We ran HSE06 on r2SCAN geometries on an In atom (bonded to 5 O; to 6 O without the defect; 2.61 Å from the defect) at an O vacancy holding two H (charge +2; as one H on metal and a hydroxyl; the missing O was bonded to 1 In and 2 Ga; nearest metals Ga at 1.8 Å, Ga at 2.0 Å, In at 2.6 Å, In at 3.3 Å and In at 3.3 Å) in amorphous In-Ga oxide (In:Ga = 2:1) (remark: such values missed their lab check, which had only other elements; a learned potential made the glass; includes a lasting rearrangement of the glass) and found that its quadrupole coupling C_Q of ¹¹⁵In is 188 MHz.

We ran LAK on r2SCAN geometries on an In atom (bonded to 5 O; 3.00 Å from the defect) at an O vacancy (charge +2; the missing O was bonded to 3 In and 1 Zn; nearest metals Zn at 2.1 Å, In at 2.4 Å, In at 2.5 Å, In at 3.0 Å and Zn at 3.7 Å) in amorphous indium zinc oxide with an atomic In:Zn ratio of 2:1 (remark: such values missed their lab check, which had only other elements; a learned potential made the glass; includes a lasting rearrangement of the glass) and found that its quadrupole coupling C_Q of ¹¹⁵In is -307 MHz.